DFT results

With EAM (force field), we obtain for Ag1 Co3 Fe1 (Cmcm) (remark: without LO-TO splitting) an ω<sub>max</sub>(Γ) of 264 cm^-1. Calculations on O6 Pb1 Sr2 Zr1 (P2<sub>1</sub>/c) with r²SCAN yield a cell volume per atom of 14.3 Å³/atom. With r²SCAN, we obtain for Ir2 Mg2 Sc1 Ti1 Zn2 (P-4m2) a near-Fermi-level density of states (DOS, window half-width ≈ 0.2 eV) of 0.591 states/eV per atom, a polycrystalline shear modulus in the Voigt-Reuss-Hill approximation of 49.71 GPa, a Young's modulus (Voigt–Reuss–Hill average) of 132.0 GPa, a c<sub>11</sub> of 214.0 GPa, a c<sub>12</sub> of 58.98 GPa and a c<sub>13</sub> of 111.2 GPa. Calculations on HfTa2S2Se4 (P3m1) with HSE06+D3(BJ) yield a near-Fermi-level density of states (DOS, window half-width ≈ 0.2 eV) of 0.386 states/eV per atom. Calculations on Ca1 Se2 Te1 (P4mm) with HSE yield a theoretical energy gap of 0.00 eV. With GGA-PBEsol, we obtain for CaHgGa6 (P4/mmm) (at 5 GPa) a near-Fermi-level density of states (DOS, window half-width ≈ 0.2 eV) of 0.248 states/eV per atom. With r²SCAN, we obtain for Nb1 Rh8 (I4/mmm) a near-Fermi-level density of states (DOS, window half-width ≈ 0.2 eV) of 1.056 states/eV per atom. Calculations on Ba3 Li1 Mg4 (P4/mmm) with r2SCAN+D3(BJ) yield a theoretical energy gap of 0.00 eV. Calculations on FeNb2S6 (Cm) (Cm order with 67% unlike pairs) with r2SCAN+D3(BJ) yield an a of 5.585 Å, a unit-cell parameter b of 9.667 Å, a cell length c of 6.332 Å, a ρ of 4.406 g/cm³ and a mean NN distance of 2.338 Å. With HSE, we obtain for Al1 Cu1 Fe1 Ti1 (F-43m) a cell volume per atom of 12.7 Å³/atom. Calculations on C<sub>8</sub>H<sub>6</sub>S<sub>2</sub> (P2<sub>1</sub>/c) (ε_[001] = +0.75%, uniaxial) with HSE06+D3 yield a theoretical direct gap E<sub>g</sub>,dir of 3.590 eV, a harmonic mean of the directional hole effective masses of 4.979 m_0, an E(ε) − E(0) of 0.032 meV per atom and a σ (uniaxial, tension positive) of -0.010 GPa. With r²SCAN, we obtain for Ag3 Nb1 Se1 Te3 (R3m) a harmonic mean of the directional hole effective masses of 0.463 m_0, a polycrystalline shear modulus in the Voigt-Reuss-Hill approximation of 11.25 GPa, a Young's modulus (Voigt–Reuss–Hill average) of 28.80 GPa, a c<sub>11</sub> of 35.60 GPa and a c<sub>12</sub> of 13.69 GPa.